Calculated properties

formula	space group	functional	result
tetragonal CaNiCuSi2	I-4m2, no. 119	hybrid DFT (HSE06)	elastic stiffness coefficient c33 173.8 GPa; elastic stiffness coefficient c44 61.02 GPa; ν_H 0.282; aggregate compressional wave velocity V_P 6.170 km s⁻¹; transverse sound velocity v_t of the polycrystalline aggregate 3.402 km s⁻¹; Debye temperature derived from elastic moduli 450.8 K
tetragonal NaGaSiO4	I-4, no. 82	DFT-PBEsol	elastic stiffness coefficient c33 59.00 GPa; elastic stiffness coefficient c44 36.39 GPa; ν_H 0.281; aggregate compressional wave velocity V_P 5.232 km s⁻¹; transverse sound velocity v_t of the polycrystalline aggregate 2.885 km s⁻¹; Debye temperature derived from elastic moduli 401.1 K
rhombohedral ZnHfO3	R-3, no. 148	DFT-PBEsol	elastic stiffness coefficient c33 222.4 GPa; elastic stiffness coefficient c44 26.67 GPa; ν_H 0.391; aggregate compressional wave velocity V_P 5.119 km s⁻¹; transverse sound velocity v_t of the polycrystalline aggregate 2.168 km s⁻¹; Debye temperature derived from elastic moduli 323.9 K
rhombohedral Ti2Hf5C7	R3m, no. 160	B3LYP	elastic stiffness coefficient c33 207.7 GPa; elastic stiffness coefficient c44 59.17 GPa; ν_H 0.350; aggregate compressional wave velocity V_P 5.256 km s⁻¹; transverse sound velocity v_t of the polycrystalline aggregate 2.523 km s⁻¹; Debye temperature derived from elastic moduli 339.9 K
BaAl2Ge2O8	P-3	DFT-PBEsol	elastic stiffness coefficient c33 110.3 GPa; elastic stiffness coefficient c44 25.00 GPa; ν_H 0.334; aggregate compressional wave velocity V_P 5.693 km s⁻¹; transverse sound velocity v_t of the polycrystalline aggregate 2.845 km s⁻¹; Debye temperature derived from elastic moduli 380.4 K
hexagonal Ti4PdInC2	P-6m2, no. 187	DFT-PBEsol	elastic stiffness coefficient c33 282.1 GPa; elastic stiffness coefficient c44 51.45 GPa; ν_H 0.294; aggregate compressional wave velocity V_P 6.282 km s⁻¹; transverse sound velocity v_t of the polycrystalline aggregate 3.393 km s⁻¹; Debye temperature derived from elastic moduli 471.1 K
tetragonal MgPdAu6	I4/mmm, no. 139	DFT-PBEsol	elastic stiffness coefficient c33 182.5 GPa; elastic stiffness coefficient c44 34.57 GPa; ν_H 0.406; aggregate compressional wave velocity V_P 3.494 km s⁻¹; transverse sound velocity v_t of the polycrystalline aggregate 1.393 km s⁻¹; Debye temperature derived from elastic moduli 184.2 K
tetragonal ZrZnBi	I4/mmm, no. 139	hybrid DFT (HSE06)	elastic stiffness coefficient c33 142.0 GPa; elastic stiffness coefficient c44 38.48 GPa; ν_H 0.266; aggregate compressional wave velocity V_P 3.678 km s⁻¹; transverse sound velocity v_t of the polycrystalline aggregate 2.076 km s⁻¹; Debye temperature derived from elastic moduli 242.5 K
tetragonal BaMgAg	P4/nmm, no. 129	DFT-PBEsol	elastic stiffness coefficient c33 25.34 GPa; elastic stiffness coefficient c44 11.28 GPa; ν_H 0.370; aggregate compressional wave velocity V_P 2.632 km s⁻¹; transverse sound velocity v_t of the polycrystalline aggregate 1.196 km s⁻¹; Debye temperature derived from elastic moduli 128.8 K
tetragonal ordered Li0.5Na0.5AlS2	I-4, no. 82	DFT-PBEsol	elastic stiffness coefficient c33 38.33 GPa; elastic stiffness coefficient c44 25.94 GPa; ν_H 0.336; aggregate compressional wave velocity V_P 5.415 km s⁻¹; transverse sound velocity v_t of the polycrystalline aggregate 2.692 km s⁻¹; Debye temperature derived from elastic moduli 325.4 K
trigonal Sc3N2	P-3m1, no. 164	DFT-PBEsol	elastic stiffness coefficient c33 231.9 GPa; elastic stiffness coefficient c44 46.81 GPa; intraband plasma frequency ω_p (isotropic average) 3.400 eV; basal-plane Drude plasma energy ħω_p 4.029 eV; ħω_p,c 1.486 eV; direction-averaged ρλ 19.31 10⁻¹⁶ Ω m²
Mg2TaCu	I4/mmm	DFT-PBEsol	elastic stiffness coefficient c33 125.3 GPa; elastic stiffness coefficient c44 77.19 GPa; ν_H 0.260; aggregate compressional wave velocity V_P 4.754 km s⁻¹; transverse sound velocity v_t of the polycrystalline aggregate 2.707 km s⁻¹; Debye temperature derived from elastic moduli 348.9 K
MoZr2C3	P3m1	hybrid DFT (HSE06)	elastic stiffness coefficient c33 297.8 GPa; elastic stiffness coefficient c44 34.80 GPa; ν_H 0.381; aggregate compressional wave velocity V_P 6.507 km s⁻¹; transverse sound velocity v_t of the polycrystalline aggregate 2.856 km s⁻¹; Debye temperature derived from elastic moduli 390.2 K
tetragonal ZrTiNi	P4/nmm, no. 129	hybrid DFT (HSE06)	elastic stiffness coefficient c33 177.1 GPa; elastic stiffness coefficient c44 50.33 GPa; ν_H 0.339; aggregate compressional wave velocity V_P 5.526 km s⁻¹; transverse sound velocity v_t of the polycrystalline aggregate 2.729 km s⁻¹; Debye temperature derived from elastic moduli 359.1 K
rhombohedral LiAg2BiCl6	R3, no. 146	DFT-PBEsol	elastic stiffness coefficient c33 38.99 GPa; elastic stiffness coefficient c44 7.37 GPa; ν_H 0.400; aggregate compressional wave velocity V_P 3.070 km s⁻¹; transverse sound velocity v_t of the polycrystalline aggregate 1.253 km s⁻¹; Debye temperature derived from elastic moduli 147.3 K
rhombohedral Ba2SrMn2O8	R-3m, no. 166	HISS	elastic stiffness coefficient c33 166.9 GPa; elastic stiffness coefficient c44 36.62 GPa; highest Γ-point phonon frequency of the simulation cell 924.0 cm⁻¹; maximum site-projected spin moment 1.647 Bohr magnetons; ν_H 0.314; aggregate compressional wave velocity V_P 5.040 km s⁻¹